Calculated properties

According to DFT-r2SCAN, CuZnIn2 (Amm2) has a N_3d(E<sub>F</sub>) of Cu in states/(eV·Cu atom) of 0.071, a N_3d(E<sub>F</sub>) of Zn in states/(eV·Zn atom) of 0.008, a N_5s(E<sub>F</sub>) of In in states/(eV·In atom) of 0.093 and a N_5p(E<sub>F</sub>) of In in states/(eV·In atom) of 0.33.
At the DFT-r2SCAN level, Sr<sub>2</sub>Mg<sub>3</sub>In (#166) shows a N_4d(E<sub>F</sub>) of Sr in states/(eV·Sr atom) of 0.93, a N_5s(E<sub>F</sub>) of In in states/(eV·In atom) of 0.043 and a N_5p(E<sub>F</sub>) of In in states/(eV·In atom) of 0.60.
According to DFT-r2SCAN, MgFe<sub>2</sub>Pd<sub>8</sub> (#12) has a N_3d(E<sub>F</sub>) of Fe in states/(eV·Fe atom) of 0.93 and a N_4d(E<sub>F</sub>) of Pd in states/(eV·Pd atom) of 0.31.
At the DFT-r2SCAN level, Cr2Rh6Pd (C2/m) shows a N_3d(E<sub>F</sub>) of Cr in states/(eV·Cr atom) of 0.81, a N_4d(E<sub>F</sub>) of Rh in states/(eV·Rh atom) of 0.90 and a N_4d(E<sub>F</sub>) of Pd in states/(eV·Pd atom) of 0.62.
At the DFT-r2SCAN level, Co<sub>2</sub>RhIr<sub>2</sub> (#65) shows a N_3d(E<sub>F</sub>) of Co in states/(eV·Co atom) of 0.78, a N_4d(E<sub>F</sub>) of Rh in states/(eV·Rh atom) of 1.36 and a N_5d(E<sub>F</sub>) of Ir in states/(eV·Ir atom) of 0.90.
At the DFT-r2SCAN level, NiIrZn (I4mm) shows a N_3d(E<sub>F</sub>) of Ni in states/(eV·Ni atom) of 0.85, a N_5d(E<sub>F</sub>) of Ir in states/(eV·Ir atom) of 0.96 and a N_3d(E<sub>F</sub>) of Zn in states/(eV·Zn atom) of 0.013.
According to DFT-r2SCAN, LaY2Fe (Pnma) has a N_5d(E<sub>F</sub>) of La in states/(eV·La atom) of 0.76, a N_4f(E<sub>F</sub>) of La in states/(eV·La atom) of 0.079, a N_4d(E<sub>F</sub>) of Y in states/(eV·Y atom) of 0.82 and a N_3d(E<sub>F</sub>) of Fe in states/(eV·Fe atom) of 0.84.
According to DFT-r2SCAN, Sr<sub>6</sub>Zn<sub>2</sub>N (#14) has a N_4d(E<sub>F</sub>) of Sr in states/(eV·Sr atom) of 0.32, a N_3d(E<sub>F</sub>) of Zn in states/(eV·Zn atom) of 0.002 and a N_2p(E<sub>F</sub>) of N in states/(eV·N atom) of 0.050.
At the DFT-r2SCAN level, Ba2CuSi (Amm2) shows a N_5d(E<sub>F</sub>) of Ba in states/(eV·Ba atom) of 0.89, a N_3d(E<sub>F</sub>) of Cu in states/(eV·Cu atom) of 0.086 and a N_3p(E<sub>F</sub>) of Si in states/(eV·Si atom) of 0.35.
According to DFT-r2SCAN, SrCu<sub>5</sub>Ga<sub>7</sub> (#44) has a N_4d(E<sub>F</sub>) of Sr in states/(eV·Sr atom) of 0.35, a N_3d(E<sub>F</sub>) of Cu in states/(eV·Cu atom) of 0.091, a N_4s(E<sub>F</sub>) of Ga in states/(eV·Ga atom) of 0.088 and a N_4p(E<sub>F</sub>) of Ga in states/(eV·Ga atom) of 0.25.
According to DFT-r2SCAN, Mn<sub>4</sub>CoPt<sub>15</sub> (#123) has a N_3d(E<sub>F</sub>) of Mn in states/(eV·Mn atom) of 0.20, a N_3d(E<sub>F</sub>) of Co in states/(eV·Co atom) of 0.62 and a N_5d(E<sub>F</sub>) of Pt in states/(eV·Pt atom) of 0.80.
At the DFT-r2SCAN level, Rb<sub>3</sub>Li<sub>2</sub>ZnF<sub>9</sub> (#164) shows a N_3d(E<sub>F</sub>) of Zn in states/(eV·Zn atom) of 0.52 and a N_2p(E<sub>F</sub>) of F in states/(eV·F atom) of 0.75.
At the DFT-r2SCAN level, Sc4Ru2Cu (R-3m) shows a N_3d(E<sub>F</sub>) of Sc in states/(eV·Sc atom) of 0.77, a N_4d(E<sub>F</sub>) of Ru in states/(eV·Ru atom) of 0.25 and a N_3d(E<sub>F</sub>) of Cu in states/(eV·Cu atom) of 0.031.
According to DFT-r2SCAN, Sc<sub>4</sub>Ir<sub>3</sub>Ag (#123) has a N_3d(E<sub>F</sub>) of Sc in states/(eV·Sc atom) of 0.30, a N_5d(E<sub>F</sub>) of Ir in states/(eV·Ir atom) of 0.17 and a N_4d(E<sub>F</sub>) of Ag in states/(eV·Ag atom) of 0.047.
At the DFT-r2SCAN level, Ba<sub>6</sub>AgZn<sub>5</sub> (#65) shows a N_5d(E<sub>F</sub>) of Ba in states/(eV·Ba atom) of 0.99, a N_4d(E<sub>F</sub>) of Ag in states/(eV·Ag atom) of 0.036 and a N_3d(E<sub>F</sub>) of Zn in states/(eV·Zn atom) of 0.006.
According to r2SCAN+rVV10, PdAuBi<sub>4</sub> (#140) has a N_4d(E<sub>F</sub>) of Pd in states/(eV·Pd atom) of 0.26, a N_5d(E<sub>F</sub>) of Au in states/(eV·Au atom) of 0.10, a N_6s(E<sub>F</sub>) of Bi in states/(eV·Bi atom) of 0.049 and a N_6p(E<sub>F</sub>) of Bi in states/(eV·Bi atom) of 0.47.